First-principles data

| crystal | system | method | remark | IR intensity per cell summed over both in-plane directions [km/mol] |
|---|---|---|---|---|
| SiO2(101) (α-cristobalite, 4.9 single silanols/nm²) | band of the antisymmetric Hf-Cl stretch of Cl bonded to Hf (one mode per cell) at the reacting site before the step O-HfCl3* + MeOH → O-HfCl2(OMe)* + HCl (earlier: HfCl4 binds at O-H and loses Cl as HCl), A_cell = 1.6 nm² | GGA-PBEsol | not checked against measurements; less sure, as it couples to atoms that were held; rough, from few k-points | 140 |